DFT results

When TiNiAs (space group No. 62) is calculated with r2SCAN meta-GGA, the average net Bader charge per Ti atom is 1.36 e, the average net Bader charge per Ni atom is -0.24 e and the average net Bader charge per As atom is -1.12 e.
We ran r2SCAN meta-GGA on TiTaP (space group No. 62) and found that its average net Bader charge per Ti atom is 1.25 e, its average net Bader charge per Ta atom is 0.51 e and its average net Bader charge per P atom is -1.76 e.
We ran r2SCAN meta-GGA on Cu₆As (space group No. 166) and found that its average net Bader charge per Cu atom is 0.07 e and its average net Bader charge per As atom is -0.44 e.
When Mg₂AgZn₂ (space group No. 15) is calculated with r2SCAN meta-GGA, the average net Bader charge per Mg atom is 1.53 e, the average net Bader charge per Ag atom is -1.42 e and the average net Bader charge per Zn atom is -0.82 e.
We ran r2SCAN meta-GGA on CoPt₃Ge₄ (space group No. 6) and found that its average net Bader charge per Co atom is 0.08 e, its average net Bader charge per Pt atom is -0.69 e and its average net Bader charge per Ge atom is 0.50 e.
We ran r2SCAN meta-GGA on EuTiO3 (space group I4/mcm) and found that its average net Bader charge per Eu atom is 1.74 e, its average net Bader charge per Ti atom is 2.26 e and its average net Bader charge per O atom is -1.33 e.
When La₂RhAu (space group No. 38) is calculated with r2SCAN meta-GGA, the average net Bader charge per La atom is 1.36 e, the average net Bader charge per Rh atom is -1.30 e and the average net Bader charge per Au atom is -1.43 e.
We ran r2SCAN+rVV10 on K5Se3 (space group I4/m) and found that its average net Bader charge per K atom is 0.77 e and its average net Bader charge per Se atom is -1.29 e.
When LaCoGa₄ (space group No. 51) is calculated with r2SCAN meta-GGA, the average net Bader charge per La atom is 1.37 e, the average net Bader charge per Co atom is -0.64 e and the average net Bader charge per Ga atom is -0.18 e.
We ran r2SCAN meta-GGA on SrYAgS₃ (space group No. 11) and found that its average net Bader charge per Ag atom is 0.22 e, its average net Bader charge per Sr atom is 1.56 e, its average net Bader charge per Y atom is 2.02 e and its average net Bader charge per S atom is -1.27 e.
When Ag9GaAl2 (space group P4/mmm) is calculated with r2SCAN meta-GGA, the average net Bader charge per Ag atom is -0.25 e, the average net Bader charge per Ga atom is 0.25 e and the average net Bader charge per Al atom is 1.02 e.
We ran r2SCAN+rVV10 on C₁₀H₆Br₂Cl₂CuF₂N₂ (space group No. 14) and found that its average net Bader charge per F atom is -0.69 e.
We ran r2SCAN meta-GGA on Ni₂Pt₂Cu (space group No. 71) and found that its average net Bader charge per Ni atom is 0.30 e, its average net Bader charge per Pt atom is -0.49 e and its average net Bader charge per Cu atom is 0.38 e.
We ran r2SCAN meta-GGA on Cr₃Mn (space group No. 71) and found that its average net Bader charge per Cr atom is 0.04 e and its average net Bader charge per Mn atom is -0.12 e.
When KNa₂Hg₄ (space group No. 139) is calculated with r2SCAN meta-GGA, the average net Bader charge per K atom is 0.77 e, the average net Bader charge per Na atom is 0.77 e and the average net Bader charge per Hg atom is -0.58 e.
We ran r2SCAN+rVV10 on elpasolite Cs₂KScCl₆ and found that its average net Bader charge per Cs atom is 0.89 e, its average net Bader charge per K atom is 0.84 e, its average net Bader charge per Sc atom is 2.02 e and its average net Bader charge per Cl atom is -0.77 e.